P-31m Ta2N(10-10) on P42/nmc ZrO2(001)
functional: r2SCAN+rVV10
shortest interfacial contact distance: 2.08 Å
interfacial dipole shift: -0.413 eV

film of hexagonal Ti (10-11) on antifluorite Li2O (111)
functional: r2SCAN+rVV10
shortest interfacial contact distance: 1.91 Å
interfacial dipole shift: 3.27 eV

film of cubic TiN (100) on trigonal Li2ZrF6 (10-10)
functional: r2SCAN+rVV10
shortest interfacial contact distance: 2.28 Å
interfacial dipole shift: 0.370 eV

Im-3m Mo(111) on P63/mmc BN(0001)
functional: r2SCAN+rVV10
shortest interfacial contact distance: 2.59 Å
interfacial dipole shift: 1.57 eV

film of MAX-phase Zr2InN (0001) on cubic CdF2 (111)
functional: r2SCAN+rVV10
shortest interfacial contact distance: 2.21 Å
interfacial dipole shift: -0.104 eV

film of cubic Ca (111) on cubic BAs (111)A, fit 2
functional: r2SCAN+rVV10
shortest interfacial contact distance: 2.52 Å
interfacial dipole shift: -1.91 eV

film of cubic LaRu2 (110) on cubic ZnS (110)
functional: r2SCAN+rVV10
shortest interfacial contact distance: 2.35 Å
interfacial dipole shift: -1.10 eV

film of NaCl-type NdTe (100) on cubic CaO (100)
functional: r2SCAN+rVV10
shortest interfacial contact distance: 2.37 Å
interfacial dipole shift: 1.77 eV